Crystal; System; Method; Remark; Density of states within about 0.2 eV of the Fermi level [states/eV per atom]; Largest spin moment on one atom [μB]; Largest orbital moment on one atom, in size [μB]
rock-salt PuBi; (110) surface plane, 8.9 Å film; PBEsol+SOC; not the ground state; 3.909; 4.982; 2.973